Simulation summary

Task: estimate the r2SCAN ΔSCF result for an In atom (with a share of the trapped electrons; neighbours O at 2.12, 2.14, 2.15 and 2.21 Å; nearest metal In at 2.90 Å; 1.83 Å from the defect) at an O vacancy (charge 0; the missing O was bonded to 2 In and 1 Ga; nearest metals In at 1.7 Å, In at 1.8 Å, Ga at 2.2 Å, In at 3.6 Å and Zn at 3.8 Å) in a-InGaZnO (In:Ga:Zn = 10:1:1) (remark: not checked against measurements; a learned potential made the glass; it may ionize in a larger cell).
Answer: core-level In 3d binding-energy shift (relative to its element's mean in the defect-free film) -0.37 eV

Q: What does LAK ΔSCF on r2SCAN geometries give for an In atom (neighbours O at 2.14, 2.16, 2.16, 2.23 and 2.27 Å; H at 1.92 Å; nearest metal Zn at 3.08 Å; 1.92 Å from the defect) at an O vacancy holding one H (charge -1; as H on metal; the missing O was bonded to 2 In and 2 Zn; nearest metals Zn at 2.0 Å, In at 2.1 Å, In at 2.3 Å, Zn at 2.4 Å and Ga at 2.7 Å) in a-InGaZnO (In:Ga:Zn = 2:1:2) (remark: not checked against measurements; a learned potential made the glass; it may ionize in a larger cell; metals trap two of the electrons, and in HSE06 such forms are almost never as stable as charge +1; without the cell's charged background, about 0.2 eV higher per unit of positive charge)?
A: The core-level In 3d binding-energy shift (relative to its element's mean in the defect-free film) is 0.21 eV.